First-principles data

SiO2(101) (α-cristobalite, single SiOH: 4.9 nm⁻²), C atom (in C9H23HfN3; bonded to 3 H and N; C-N 1.46 Å) of the adsorbed product of the step O-Hf(NEtMe)3* + H → O-Hf(NEtMe)2(NMeCHMe)* + H2 (earlier: Hf(NEtMe)4 binds at O-H and loses NEtMe as HNEtMe), coverage 0.61 per nm²
functional: PBEsol ΔSCF on r2SCAN+rVV10 geometries
remark: its lab check passed, but had no case like this; the product may have lower forms
C 1s binding energy (referenced to the vacuum level of the adsorbate-free surface, calibrated to one measured line): 291.18 eV